First-principles data

ZnTe, Pd_{i} defect | r2SCAN+rVV10 (remark: the spin is unsure; a lower state may be missing) | unpaired electrons (charge +1): 1 | unpaired electrons (charge 0): 0.0 | local moment on the Pd atom (charge +1, in its PAW sphere): 0.30 μB
shorted metal-ferroelectric-metal structure of Pca2_1 Hf0.5Zr0.5O2(001) with Mo(110) as top and bottom electrodes, 8 cation planes thick, ordered alloy, bcc Mo strained to fit the film, single domain, polarization counted from cubic fluorite, with Ge in place of all the outermost cations at its top interface, at the top electrode | PBEsol on r2SCAN+rVV10 geometries (remark: the same calculation in r2SCAN+rVV10 missed its lab check; an interface reacted; includes any change in the interface's bonding) | change in the electron barrier on polarization switching (pointing away from the electrode minus toward it): 1.49 eV
cubic W (space group #229), randomly distributed substitutional Cl on W sites, 3.0 per 100 lattice sites | GGA-PBEsol | density of states at the Fermi level: 0.43 states/(eV atom)
SiCl4 + HBr → SiBrCl3 + HCl (gas-phase protonolysis) | PW6B95-D3(BJ)//ωB97X-D3(BJ) (remark: the same calculation in ωB97M-V missed its lab check on activation energies) | activation enthalpy at 298 K (from separated reactants, singlet path): 162.3 kJ/mol